Computed values

- SrSnHf2O6 (P4/mmm): MS2 formation enthalpy -3.04 eV atom⁻¹
- Hf3Zr3PtNi (R3): PBEsol formation enthalpy -0.31 eV atom⁻¹